Calculated properties

## trigonal Sr₅Nb₄O₁₅ in P3̄c1, (011̄1) surface, SrO₂ (out of SrO₃) termination above SrO, O (out of SrO₃) and O, from the bulk band edges
r2SCAN results
VBM depth below vacuum: 5.34 eV

## monoclinic CaP₄ in P2₁/c, (001) surface, half a plane of P termination above P and P, from the bulk band edges
HSE06 results
VBM depth below vacuum: 5.51 eV

## monoclinic In₂F₃ in C2/m, (110) surface, F termination above In, from the bulk band edges
r2SCAN results
VBM depth below vacuum: 4.96 eV

## rhombohedral Sr₄SnO₆ in R3̄c, (022̄1) surface, O termination above Sr₂O (out of Sr₂O₂) and O, from the bulk band edges
r2SCAN results
VBM depth below vacuum: 4.77 eV

## ZnGaON in Pca21, (110) surface, ending in GaN over GaN, from the bulk band edges
r2SCAN results
VBM depth below vacuum: 6.19 eV

## monoclinic CsSb₂F₇ in C2/c, (111̄) surface, F termination above F, from the bulk band edges
HSE06 results
VBM depth below vacuum: 7.59 eV

## hexagonal K₂SiF₆, (112̄0) surface, 2 F termination above K₂SiF₂, from the bulk band edges
HSE06 results
VBM depth below vacuum: 10.18 eV

## orthorhombic Pr₃SbO₇ in Cmcm, (001) surface, 2 O termination above PrSb, from the bulk band edges
HSE06 results
remark: 4f levels left out
VBM depth below vacuum: 6.57 eV

## trigonal CaCl₂·6H₂O in P321, (101̄1) surface, H termination above O (out of HO₂), H and Cl, from the bulk band edges
HSE06 results
VBM depth below vacuum: 7.97 eV

## tetragonal ScIn(PO₄)₂ in I4̄m2, (310) surface, O termination above O, InPO (out of InPO₂) and O, from the bulk band edges
r2SCAN results
VBM depth below vacuum: 8.36 eV

## monoclinic CuTe₂I in P2₁/c, (100) surface, I termination above Cu, from the bulk band edges
r2SCAN+rVV10 results
VBM depth below vacuum: 5.82 eV

## tetragonal K₃O(NO₂) in I4cm, (310) surface, O termination above K, O and 2 N, from the bulk band edges
HSE06 results
VBM depth below vacuum: 2.99 eV

## LiAlSi in F-43m, (311) surface, ending in half a plane of Li over Si, from the bulk band edges
HSE06 results
VBM depth below vacuum: 4.34 eV

## Ge2SeS3 in Cm, (20-1) surface, ending in S over S and 2 Ge, from the bulk band edges
r2SCAN+rVV10 results
VBM depth below vacuum: 6.55 eV

## triclinic Fe₂GeO₅ in P1̄, (010) surface, Fe₂O₄ termination above FeGe₂O₄, from the bulk band edges
HSE06 results
VBM depth below vacuum: 7.16 eV

## rhombohedral RbScO₂ in R3̄m, (101̄4) surface, O termination above RbSc, from the bulk band edges
HSE06 results
VBM depth below vacuum: 4.46 eV

## trigonal BiTiSbO₆ in P3̄1c, (0001) surface, half a plane of Bi termination above 3 O, from the bulk band edges
r2SCAN results
VBM depth below vacuum: 5.19 eV

## Ir3Si7 in Im-3m, (211) surface, ending in half a plane of Si over 2 Si, from the bulk band edges
HSE06 results
VBM depth below vacuum: 4.78 eV

## kesterite Cu₂ZnGeSe₄, (102) surface, Cu₂ZnGeSe₄ termination above Cu₂ZnGeSe₄, from the bulk band edges
HSE06 results
VBM depth below vacuum: 5.67 eV

## monoclinic Bi₂Se₃ in P2₁/m, (101) surface, Bi₂Se₃ termination above Bi₂Se₃, from the bulk band edges
HSE06 results
VBM depth below vacuum: 5.62 eV

## hexagonal Na₃Ca₃InP₄ in P6₃mc, (213̄0) surface, Na (out of NaCa) termination above Ca, Na (out of NaInP), P, P, NaCa, P, InP (out of NaInP), Ca (out of NaCa) and NaCa, from the bulk band edges
HSE06 results
VBM depth below vacuum: 2.82 eV

## Ag2CdGeTe4 in I-4, (112) surface, ending in Te over Ag2CdGe, from the bulk band edges
HSE06 results
VBM depth below vacuum: 6.13 eV

## monoclinic Bi₂InCrO₆ in P2₁/c, (001) surface, BiO termination above O, from the bulk band edges
HSE06 results
VBM depth below vacuum: 4.95 eV

## C24H26Cd2N4O10 in P-1, (-111) surface, ending in H over 2 H, from the bulk band edges
r2SCAN+rVV10 results
VBM depth below vacuum: 6.39 eV

## orthorhombic CuGaTeS in I2₁2₁2₁, (110) surface, CuGaTe₂ termination above CuGaS₂, from the bulk band edges
HSE06 results
VBM depth below vacuum: 5.45 eV

## BaCuSi4O10 in P4/ncc, (001) surface, ending in half a plane of Ba over CuO4, from the bulk band edges
r2SCAN results
VBM depth below vacuum: 3.84 eV

## monoclinic Cu₂TiS₃ in C2/m, (201̄) surface, S termination above S and Ti, from the bulk band edges
r2SCAN results
VBM depth below vacuum: 5.43 eV

## cubic ordered Ge₀.₁₂₅Si₀.₈₇₅ in P4̄3m, (111) surface, 4 Si termination above GeSi₃, from the bulk band edges
HSE06 results
VBM depth below vacuum: 5.21 eV

## CsBrF in I4/mmm, (110) surface, ending in CsBrF over CsBrF, from the bulk band edges
r2SCAN+rVV10 results
VBM depth below vacuum: 5.98 eV

## tetragonal BeP₂ in P4₁2₁2, (001) surface, BeP termination above 2 P, from the bulk band edges
HSE06 results
VBM depth below vacuum: 5.81 eV

## triclinic Cu₄P₃Se₄ in P1̄, (011) surface, Se termination above Cu, from the bulk band edges
HSE06 results
VBM depth below vacuum: 5.35 eV

## hexagonal La₃CuSnS₇ in P6₃, (112̄0) surface, La termination above La and 2 S, from the bulk band edges
r2SCAN results
VBM depth below vacuum: 4.17 eV